Simulation summary

a-InGaZnO4 (cooling rate 3 K/ps), O atom (bonded to 1 In and 2 Ga at 1.84 to 2.20 Å), quenched structure 2, no defects; r2SCAN with semicore states (remark: such values missed their lab check; a learned potential made the glass); electric quadrupole coupling constant C_Q of the O-17 nucleus: 4.68 MHz